DFT results

We ran HSE on a near-interfacial V_Si center in a HfO2-on-Si(001) stack (Si side of interface 1 (upper Si(001) face adjoining HfO2), depth 8.5 Å, site with 4 Si neighbors) (remark: one site in one model; the defect moves or rebonds away from this site; not converged with the cell's size; this method missed its lab check; includes rebonding) and found that its vertical charge transition level above the Si VBM (charge -1 → -2) is 1.38 eV, its reorganisation energy released in charge state -2 after vertical charge transition from -1 is 0.35 eV, its vertical charge transition level above the Si VBM (charge -2 → -1) is 0.76 eV, its reorganisation energy released in charge state -1 after vertical charge transition from -2 is 0.27 eV and its offset ΔQ of the potential energy minima in the configuration coordinate diagram, -1/-2 is 3.8 amu^½ Å.
We ran HSE on a missing Si atom near the interface of SiO2 with Si(001) (model 3) (8.8 Å into the Si from interface 2, Si coordination 4) (remark: one site in one model; a nearby site is lower; a lower state of another sort isn't counted; the defect moves or rebonds away from this site; the carrier is trapped on other atoms nearby; this method missed its lab check; includes rebonding) and found that its vertical charge transition level above the Si VBM (charge -1 → -2) is 1.33 eV, its reorganisation energy released in charge state -2 after vertical charge transition from -1 is 0.26 eV, its vertical charge transition level above the Si VBM (charge -2 → -1) is 0.83 eV, its reorganisation energy released in charge state -1 after vertical charge transition from -2 is 0.24 eV and its offset ΔQ of the potential energy minima in the configuration coordinate diagram, -1/-2 is 2.9 amu^½ Å.
When an N vacancy near the interface of Si4O5N2 on Si(001) (2.1 Å into the amorphous Si4O5N2 from interface 1, at a site bonded to 3 Si) is calculated with HSE (remark: one site in one model; the defect moves or rebonds away from this site; not converged with the cell's size; this method missed its lab check; includes rebonding), the vertical charge transition level above the Si VBM (charge 0 → +1) is -0.17 eV, the reorganisation energy released in charge state +1 after vertical charge transition from 0 is 0.86 eV and the offset ΔQ of the potential energy minima in the configuration coordinate diagram, +1/0 is 5.4 amu^½ Å.
We ran HSE on a Si dangling bond (backed by two Si and one O) near the interface of HfO2/SiO2 on Si(001) (model 2) (0.6 Å into the Si from interface 1, the upper (001) face of Si against SiO2) (remark: one site in one model; this method failed its lab check) and found that its vertical charge transition level above the Si VBM (charge +1 → 0) is 0.75 eV, its reorganisation energy released in charge state 0 after vertical charge transition from +1 is 0.50 eV and its offset ΔQ of the potential energy minima in the configuration coordinate diagram, +1/0 is 3.7 amu^½ Å.
We ran HSE on H_i in the interfacial region of Si3N4 on Si(001) (0.3 Å into the Si from interface 2, bonded to 1 N at charge +1, bonded to 1 N at charge -1) (remark: one site in one model; the H stays a proton, with its electrons on the stack's own atoms; this method missed its lab check; includes rebonding) and found that its vertical charge transition level above the Si VBM (charge 0 → +1) is 0.26 eV, its reorganisation energy released in charge state +1 after vertical charge transition from 0 is 0.59 eV and its offset ΔQ of the potential energy minima in the configuration coordinate diagram, +1/0 is 5.6 amu^½ Å.
We ran HSE on a Si dangling bond (backed by two Si and one O) near the interface of Al2O3/SiO2 on Si(001) (0.6 Å into the Si from interface 1, the upper (001) face of Si against SiO2) (remark: one site in one model; this method failed its lab check) and found that its vertical charge transition level above the Si VBM (charge -1 → 0) is 0.62 eV, its reorganisation energy released in charge state 0 after vertical charge transition from -1 is 0.51 eV and its offset ΔQ of the potential energy minima in the configuration coordinate diagram, 0/-1 is 2.8 amu^½ Å.
We ran HSE on an N vacancy near the interface of Si2N2O on Si(001) (2.6 Å into the amorphous Si2N2O from interface 2, at a site bonded to 3 Si) (remark: one site in one model; one charge is only metastable; the defect moves or rebonds away from this site; a lower state of another sort isn't counted; this method missed its lab check; includes rebonding) and found that its vertical charge transition level above the Si VBM (charge -1 → 0) is 0.32 eV, its reorganisation energy released in charge state 0 after vertical charge transition from -1 is 1.08 eV and its offset ΔQ of the potential energy minima in the configuration coordinate diagram, 0/-1 is 3.3 amu^½ Å.